Simulation summary

clean W(110) surface, bis(tert-butylimido)bis(dimethylamido)molybdenum adsorbed on a full inhibitor layer of pyridine (bound by pyridine → C5H4N* + ½ H2; 4.7 per nm²), 1.48 nm² cell by optB88-vdW//r²SCAN+rVV10 (remark: not checked against measurements) => E_ads of the molecule (negative = bound) -0.97 eV
clean Ru(0001) surface, bis(2,4-dimethylpentadienyl)ruthenium adsorbed on a full inhibitor layer of butanethiol (bound by BuSH → C4H9S* + ½ H2; 5.7 per nm²), less one molecule per cell,, 1.57 nm² cell by r²SCAN+rVV10 (remark: not checked against measurements) => E_ads of the molecule (negative = bound) -0.68 eV
methylated amorphous SiO2 (a model of SiOCH), with 2.8 Si-CH3 and 1.4 OH per nm², thiophene adsorbed, 1.45 nm² cell by ωB97M-V//r²SCAN+rVV10 (remark: not checked against measurements; one patch of a glass that a learned potential made; the slab may have a lower form) => E_ads of the molecule (negative = bound) -0.62 eV
amorphous HfO2 with 6.7 OH per nm², tricarbonyl(trimethylenemethane)ruthenium adsorbed on a full inhibitor layer of butanethiol (bound by BuSH + OH* → C4H9S* + H2O; 3.3 per nm²), 1.19 nm² cell by rev-vdW-DF2//r²SCAN+rVV10 (remark: not checked against measurements; one patch of a glass that a learned potential made) => E_ads of the molecule (negative = bound) -0.55 eV
TiN(111), with a full layer of O in the places of the next N, and H on one O in three, bis(cyclopentadienyl)ruthenium adsorbed, 0.93 nm² cell by rev-vdW-DF2//r²SCAN+rVV10 (remark: not checked against measurements) => E_ads of the molecule (negative = bound) -0.83 eV
amorphous Al2O3 with 7.2 OH per nm², MoOCl4 adsorbed on a full inhibitor layer of butylphosphonic acid (bound by BuPO3H2 + OH* → PC4H10O3* + H2O; 5.4 per nm²), 1.11 nm² cell by optB88-vdW//r²SCAN+rVV10 (remark: not checked against measurements; one patch of a glass that a learned potential made; the reference layer relaxed to a lower form; the slab has a lower form) => E_ads of the molecule (negative = bound) -0.68 eV
amorphous Si3N4 with 4.3 NH2 and 4.3 NH per 100 Å² of surface, isopropoxodimethylaluminium adsorbed, 1.16 nm² cell by rev-vdW-DF2//r²SCAN+rVV10 (remark: not checked against measurements; one patch of a glass that a learned potential made; the slab has a lower form) => E_ads of the molecule (negative = bound) -1.76 eV